Computed values

When Sc2InSe (#160) is calculated with r²SCAN, the CIE L* is 75, the a* is -1, the colour coordinate b* is 8 and the chroma C* is 9.

We ran r²SCAN on ScTiBe2Si2 (#164) and found that its CIE L* is 76, its a* is -2, its colour coordinate b* is 2 and its chroma C* is 3.

We ran r²SCAN on Au4Sn (#12) and found that its CIE L* is 89, its a* is -2, its colour coordinate b* is 8 and its chroma C* is 8.

We ran r²SCAN on Sr3LaAu4 (#229) and found that its CIE L* is 81, its a* is 1, its colour coordinate b* is 59 and its chroma C* is 59.

We ran r²SCAN on Sr4CuAg3 (#25) and found that its CIE L* is 83, its a* is 2, its colour coordinate b* is 4 and its chroma C* is 5.

When Li4Ba (P63/mmc) is calculated with r²SCAN, the CIE L* is 92, the a* is -1, the colour coordinate b* is 2 and the chroma C* is 2.

We ran r²SCAN on Ca2Cu (#62) and found that its CIE L* is 88, its a* is -5, its colour coordinate b* is 14 and its chroma C* is 15.

We ran r²SCAN on SrAg2Zn2 (#129) and found that its CIE L* is 91, its a* is -1, its colour coordinate b* is 2 and its chroma C* is 2.

When MgGa3Al (#64) is calculated with r²SCAN, the CIE L* is 93, the a* is 0.00, the colour coordinate b* is -1 and the chroma C* is 1.

We ran r²SCAN on Rh5Zn4Ge (P4/mmm) and found that its CIE L* is 76, its a* is 1, its colour coordinate b* is 1 and its chroma C* is 2.

We ran r²SCAN on Ca2ZrPt3Si4 (#115) and found that its CIE L* is 78, its a* is 0.00, its colour coordinate b* is 3 and its chroma C* is 3.

When Y2Rh3CuGa4 (#115) is calculated with r²SCAN, the CIE L* is 77, the a* is 8, the colour coordinate b* is -1 and the chroma C* is 8.

We ran r²SCAN on Ir8PdZnB6 (#47) and found that its CIE L* is 73, its a* is 2, its colour coordinate b* is -1 and its chroma C* is 2.

When La2Ir5P2 (P4/mmm) is calculated with r²SCAN, the CIE L* is 79, the a* is 2, the colour coordinate b* is 4 and the chroma C* is 4.

We ran r²SCAN on Ti4FePt5 (#123) and found that its CIE L* is 75, its a* is 1, its colour coordinate b* is 1 and its chroma C* is 2.

When Y2NiAu3 (#25) is calculated with r²SCAN, the CIE L* is 78, the a* is 3, the colour coordinate b* is 7 and the chroma C* is 7.

We ran r²SCAN on Nb2RuIr (#123) and found that its CIE L* is 82, its a* is -2, its colour coordinate b* is -1 and its chroma C* is 2.

We ran r2SCAN+rVV10 on V2CTe2 (#164) and found that its CIE L* is 72, its a* is 11, its colour coordinate b* is -4 and its chroma C* is 12.

When AgZn6In (Pmm2) is calculated with r²SCAN, the CIE L* is 93, the a* is -1, the colour coordinate b* is -1 and the chroma C* is 1.

We ran r²SCAN on MgRhGa4 (#51) and found that its CIE L* is 83, its a* is -1, its colour coordinate b* is -1 and its chroma C* is 1.

When BaAgBi2 (#129) is calculated with r2SCAN+rVV10, the CIE L* is 57, the a* is 29, the colour coordinate b* is -12 and the chroma C* is 31.

When AlTiN2 (#123) is calculated with r²SCAN, the CIE L* is 56, the a* is 48, the colour coordinate b* is 26 and the chroma C* is 55.

When CaPd5Ga7 (#44) is calculated with r²SCAN, the CIE L* is 81, the a* is 3, the colour coordinate b* is 4 and the chroma C* is 5.

When FeB2 (#194) is calculated with r²SCAN, the CIE L* is 75, the a* is -1, the colour coordinate b* is -1 and the chroma C* is 2.